Computed values

DFT-r2SCAN run on V8FeCoZn2 (I4/mmm) (remark: doubtful) finished: polycrystalline transverse sound velocity = 3.166 km/s, Debye temperature derived from elastic moduli = 445.5 K
SOGGA run on PtAg3 (P63/mmc, No. 194), started as Cmcm finished: polycrystalline transverse sound velocity = 1.663 km/s, Debye temperature derived from elastic moduli = 215.5 K
DFT-PBEsol run on Sr2MgO2I2 (C2/m, No. 12) finished: polycrystalline transverse sound velocity = 1.941 km/s, Debye temperature derived from elastic moduli = 222.7 K
DFT-PBEsol run on MnFe2PdPt2 (P4mm, No. 99) (remark: not the ground state) finished: polycrystalline transverse sound velocity = 2.619 km/s, Debye temperature derived from elastic moduli = 364.5 K
DFT-r2SCAN run on SnSi5 (R32, No. 155) finished: polycrystalline transverse sound velocity = 4.215 km/s, Debye temperature derived from elastic moduli = 494.9 K
DFT-PBEsol run on Tl2PdF3Br (Amm2, No. 38) finished: polycrystalline transverse sound velocity = 1.077 km/s, Debye temperature derived from elastic moduli = 129.2 K
SevenNet-0 (machine-learned potential) run on ZrTaCoNi3 (Cm, No. 8), Cm order with 42% unlike pairs finished: polycrystalline transverse sound velocity = 2.132 km/s, Debye temperature derived from elastic moduli = 302.1 K
PET-OMat-S (machine-learned potential) run on ZnAl2SnN4 (P1, No. 1) finished: polycrystalline transverse sound velocity = 4.130 km/s, Debye temperature derived from elastic moduli = 594.4 K
PET-OMat-S (machine-learned potential) run on AcLaTl2Te3Se (Cm, No. 8), Cm order with 50% unlike pairs finished: polycrystalline transverse sound velocity = 1.466 km/s, Debye temperature derived from elastic moduli = 143.5 K
DFT-PBEsol run on Cs2SnCl4I2 (I4/mmm, No. 139) finished: polycrystalline transverse sound velocity = 1.135 km/s, Debye temperature derived from elastic moduli = 115.4 K
DFT-r2SCAN run on InSiP (R3m, No. 160) finished: polycrystalline transverse sound velocity = 3.236 km/s, Debye temperature derived from elastic moduli = 372.6 K
SevenNet-l3i5 (machine-learned potential) run on Co2AgCu (I-4m2, No. 119) finished: polycrystalline transverse sound velocity = 2.302 km/s, Debye temperature derived from elastic moduli = 327.5 K
DFT-r2SCAN run on WFe2Ni5 (I4/mmm, No. 139) finished: polycrystalline transverse sound velocity = 2.994 km/s, Debye temperature derived from elastic moduli = 442.5 K
DFT-PBEsol run on Al5N3As2 (C2, No. 5) finished: polycrystalline transverse sound velocity = 4.176 km/s, Debye temperature derived from elastic moduli = 571.1 K
DFT-r2SCAN run on ScIn3AlN5 (Imm2, No. 44) finished: polycrystalline transverse sound velocity = 3.232 km/s, Debye temperature derived from elastic moduli = 445.4 K
DFT-HSE06 run on W2Co3Cu (R-3m, No. 166) finished: polycrystalline transverse sound velocity = 2.831 km/s, Debye temperature derived from elastic moduli = 404.0 K
DFT-PBEsol run on AlMnNi2C (P4/mmm, No. 123) finished: polycrystalline transverse sound velocity = 4.224 km/s, Debye temperature derived from elastic moduli = 643.4 K
SevenNet-0 (machine-learned potential) run on HfTi2Zn2Al2 (Cm, No. 8), Cm order with 70% unlike pairs finished: polycrystalline transverse sound velocity = 1.992 km/s, Debye temperature derived from elastic moduli = 263.3 K
PET-OMat-S (machine-learned potential) run on FePdSe4 (R-3, No. 148) finished: polycrystalline transverse sound velocity = 2.529 km/s, Debye temperature derived from elastic moduli = 319.1 K
DFT-PBEsol run on CrPt4AuP (P4/mmm, No. 123), on the lattice of CrPt4CoP finished: polycrystalline transverse sound velocity = 2.211 km/s, Debye temperature derived from elastic moduli = 307.8 K
DFT-PBEsol run on ScY2AlGaN5 (Cm, No. 8) finished: polycrystalline transverse sound velocity = 3.048 km/s, Debye temperature derived from elastic moduli = 426.1 K
DFT-PBEsol run on Gd3O (P6322) finished: polycrystalline transverse sound velocity = 1.956 km/s, Debye temperature derived from elastic moduli = 227.8 K
DFT-PBEsol run on Cd3Be2S5 (Imm2) finished: polycrystalline transverse sound velocity = 2.581 km/s, Debye temperature derived from elastic moduli = 317.7 K
DFT-HSE06 run on Pt5Mn (P4/mmm, No. 123) (remark: not the ground state) finished: polycrystalline transverse sound velocity = 1.878 km/s, Debye temperature derived from elastic moduli = 254.5 K